First-principles data

r2SCAN+SOC predicts that a (010)-oriented surface of zinc tungstate (ZnWO₄) in #14 (9.3 Å thick film) has an electron affinity of 4.54 eV. MS-B86bl predicts that a neutral native S interstitial in Cd₂Zn₂S₃Se in #42 (supercell size: 32 atoms) has a computed widest gap near the Fermi level of 1.393 eV and a computed gap between filled and empty levels of 1.393 eV. HSE gives a (101̄0)-oriented surface of RbKNaSb in #164 (14.6 Å thick film) an ionization energy of 2.37 eV. LDA gives a freestanding sheet of TlHCl₂ in #11 (3 monolayers) a computed band gap of 3.11 eV. r²SCAN predicts that the (001) surface of V4SbSe8 in F-43m (15.3 Å film) has a mean distance to the nearest neighbour of 2.499 Å, a distance between the film's outermost nuclei of 13.82 Å and a shortest distance between two atoms of 2.339 Å. GFN1-xTB (tight binding) gives Ga₄As₂PBi in #111 a transverse speed of sound in a polycrystal of 2.133 km/s and an elastic Debye temperature of 237.2 K. r²SCAN predicts that a vanadium-on-Mo substitution (site 4 of 4) in W₅Mo₇ in #10 (1/14 substitution) has a lattice constant a of 5.466 Å, a lattice constant b of 4.455 Å, a lattice constant c of 7.712 Å, a mean distance from the doped site to its 8 nearest neighbours of 2.716 Å and a change in volume per atom of -0.667 %. GGA-PBEsol gives Cd₃CoO₄ in #221 (remark: not the ground state; doubtful: the cell and its end members may not have kept one structure) an energy of mixing from CdO and CoO in the Fm-3m structure of 132.0 meV/atom. GGA-PBEsol gives ZnCdIn2Ga2Se4Te4 in C2 a mean electron effective mass of 0.13 m_e. rev-vdW-DF2 gives BaBi₂O₄ in #12 a volume of 19.3 Å³/atom. r2SCAN+rVV10 predicts that an In-on-Sn substitution in Pb₃SnSe₂Te₂ in #99 (1/4 substitution) has a lattice constant a of 4.431 Å, a lattice constant c of 12.79 Å, a mean distance from the doped site to its 6 nearest neighbours of 3.123 Å and a change in volume per atom of -0.412 %. GGA-PBEsol gives NbWMn₄ in #164 a lattice constant a of 4.703 Å, a lattice constant c of 7.737 Å, a density of 11.13 g/cm³, a mean distance to the nearest neighbour of 2.450 Å and a shortest distance between two atoms of 2.278 Å. WC gives hafnium disulfide (HfS₂) in #166 a hole mass (harmonic mean over directions) of 0.358 m_e. HSE predicts that a neutral vacancy on the In sublattice (site 2 of 3) in ScCu₄In₃O₈ in #10 (relative to the pure elements, supercell of 32 atoms) (remark: doubtful: it includes the strain energy of another functional's geometry) has a formation energy of 7.40 eV. sX-LDA predicts that the (101) surface of Rb2PdBr4Cl2 in I4/mmm (5.9 Å film) (remark: doubtful: it includes the strain energy of another functional's geometry) has a surface energy of 0.11 J/m2. vdW-DF-C09 predicts that a (100)-oriented surface of CoPt₂Cu in #139 (7.6 Å thick film) has a net magnetic moment of 0.66 μB/atom.